Calculated properties

Crystal; Space group; System; Functional; Remark; Result
NdMg12; I4/mmm; (210) surface; r²SCAN; -; surface energy 0.91 J m⁻²
TiW7; P4/mmm; -; r2SCAN, for its lowest face; -; "surface formation energy per unit area 3.38 J m⁻²; work function Φ 4.80 eV"
titanium tungsten boride (TiWB); Cmcm; -; r²SCAN; -; "elongation of the equilibrium crystal habit 1.04; Wulff shape flatness 1.02; area fraction of the dominant facet family in the Wulff shape 32.7 %; mean surface energy of the equilibrium morphology 3.28 J m⁻²; E_form (5 nm NP) -0.293 eV per atom; sphericity of the equilibrium crystal shape 0.96"
AgHg2AlS4; I-42m; (001) surface; r²SCAN; -; r2SCAN-calculated energy of nondissociative adsorption of CH4 -0.08 eV
(11-20) wurtzite MgTe surface; -; -; the study of adsorption in HSE06+D4 (starting from r2SCAN+rVV10's structures); -; HSE06-D4 adsorption energy of CO -0.51 eV
(112) intermetallic NbPd6Al surface; P4/mmm; -; r²SCAN; -; work function φ 4.89 eV
NiNb4Se8; P63/mmc; (0001) surface; r²SCAN; -; DFT-r2SCAN OH adsorption energy -0.304 eV
Zr2Sb2H; P-4m2; -; r²SCAN; -; formation energy -0.65 eV per atom
zirconium nickel silicide (Zr3Ni4Si4); Immm; -; r²SCAN; -; "mean surface energy of the equilibrium morphology 2.094 J m⁻²; area fraction of the dominant facet family in the Wulff shape 52 %; Wulff shape flatness 1.09; elongation of the equilibrium crystal habit 1.04; sphericity of the equilibrium crystal shape 0.93; E_form (5 nm NP) -0.675 eV per atom"
Hf10In3Sb3; P-62m; -; r2SCAN+rVV10; -; K_0 124 GPa
magnesium beryllium selenide (MgBe2Se3); Cmc2_1; -; r2SCAN+rVV10; -; total magnetic moment per atom 0.00 μB per atom
Ag2HgSiTeSe3; Cm; (010) surface; r2SCAN+rVV10; on (010), S next to Ag and Hg, H to Se; energy of H2S fragments coadsorbed on neighboring sites, in the trial's functional -0.71 eV